First-principles data

the reaction ScCl₃(py)(g) + e⁻ → ScCl₂(py)(g) + Cl⁻(g) (py: pyridine) was studied in B2GP-PLYP-D3(BJ)//ωB97X-D3(BJ) (remark: not checked against measurements), where its thermochemical onset at 0 K equals 1.86 eV. Within LC-ωPBE-D3(BJ)/SMD//B3LYP-D4, the aqueous cleavage of the Si-N bond of Si(NH2)2-NH in the ring Si(NH2)2NH(SiH2NH)3 (a cluster model of silicon nitride) by water (helped by H3PO4) (3 further explicit waters, etchant at 1 mol/L, associative path) (remark: this method missed its lab check) is found to have a G(INT3, adduct) − G(separated reactants) at 25 °C of -32.7 kJ/mol, a ΔG(separated reactants → adduct Int4) at 25 °C of -39.2 kJ/mol, a Gibbs energy at 25 °C of the fifth transition state, in which the silicon–oxygen bond breaks, measured from the separate reactants of -4.6 kJ/mol, a Gibbs free energy at 25 °C of adduct intermediate Int5 referenced to the infinitely separated reactants of -60.8 kJ/mol, a Gibbs free energy of TS6 relative to separated reactants (H transfer, 25 °C) of -40.4 kJ/mol and a ΔG(INT6) vs. separated reactants (adduct, 25 °C) of -47.2 kJ/mol. Within HSE06, an N atom (bonded to 4 Ga at 1.90 to 2.00 Å; 2.5 Å from the defect's centre; 1.6 Å into the GaN from the interface at the Ga face (0001) of GaN) at interstitial H (charge -1; 0.1 Å into the amorphous Al2O3 from the interface at the Ga face (0001) of GaN) in a stack of Al₂O₃ on (0001) GaN (remark: one small model of the interface; the glass has partly ordered) is found to have an IAO atomic charge of nitrogen in the electronic ground state of -0.88 e. Within HSE06, a missing oxygen atom near the interface of o-Hf₀.₅Zr₀.₅O₂(100) on a-SiO₂ (5.0 Å into the amorphous SiO2 from interface 1, total charge 0, reaction: Si-Si + HF → Si-F + H-Si) (remark: one path at one site in one model; may include a change elsewhere in the stack; not checked against measurements) is found to have a forward activation energy of 1.44 eV, an Ea,rev of 2.98 eV and a ΔE = E_final − E_initial of -1.54 eV. Within rev-vdW-DF2, a bilayer of PtSSe (S-Pt-Se from the bottom) on HfS2 in AbC AcB stacking (sites lettered from the bottom, anions in capitals, strained to a common lattice) (remark: not checked against measurements) is found to have an electrostatic potential jump from the vacuum below to the vacuum above of 628.0 mV, a wavenumber of the rigid-layer shear mode of 15.3 cm-1 and a LB mode frequency (rigid-layer approximation) of 30.8 cm-1. a substrate-free Hf₀.₅Zr₀.₅O₂ film with a thickness of 6 cation layers, cut parallel to the (100) plane of the polar Pca21 crystal (c-axis polar, Hf and Zr planes alternating, (1×2) cell, no adsorbates, 2 Lu substituted for Hf and 1 O vacancy in each 51 Å² cell, dopants in the first cation layer at the face of lower vacuum level before doping) was studied in one-shot HSE06 on r2SCAN+rVV10 orbitals and geometries (remark: the same calculation in r2SCAN+rVV10 missed its lab check; the doped film is only metastable; includes a rearrangement of a face with the dopants in the middle), where its Lu segregation energy from the middle of the slab, negative values favourable equals -0.274 eV per Lu. The etch step (*Si)2(*SiF)SiF → the surface without it + SiF2(g) (SiF2 leaving, with its neighbour's F; biaxially strained by +2%) on fluorine-passivated Si(100)-2×1 surface with one fluorine atom on each dimer atom (simulation box with 1.23 nm² in-plane area) was studied in r2SCAN+rVV10 (remark: for the first to leave a perfect terrace), where its change in outward dipole moment per cell after the reaction step and removal of any gaseous product, relative to the surface before the step equals 0.18 e Å. Within rev-vdW-DF2, adsorbed CH₃CHOH on Rh(111) with preadsorbed CH₂CHCH₂ at 3.0 per nm² (slab area 1.01 × 10⁻¹⁴ cm² per cell) is found to have a d(C_ads–Rh_surf), shortest of 2.11 Å, a r_max(C–H), adsorbate-internal bonds of 1.12 Å, a C–C bond length in the adsorbate of 1.51 Å, a C–O bond length in the adsorbate of 1.41 Å and an O–H bond length in the adsorbate of 0.99 Å.